formula  functional  remark  result
lone Ti adatom on 3% biaxially compressed W(110)  r2SCAN+rVV10  not checked against measurements  surface migration energy by the hopping mechanism, easiest direction 0.456 eV
a single Sb adatom on Ir(111)  r2SCAN+rVV10  this method missed its lab check on barriers  surface migration energy by the hopping mechanism, easiest direction 0.331 eV
lone Co adatom on 3% biaxially compressed Cu(100)  r2SCAN+rVV10  not checked against measurements  surface migration energy by the hopping mechanism, easiest direction 0.559 eV; adatom–substrate atom exchange barrier 1.168 eV
a single Co adatom on two layers of pseudomorphic Pd on Mo(110)  r2SCAN+rVV10  not checked against measurements; probably depends on the cell's size; the added element's arrangement is assumed  surface migration energy by the hopping mechanism, easiest direction 0.640 eV; adatom–substrate atom exchange barrier 0.678 eV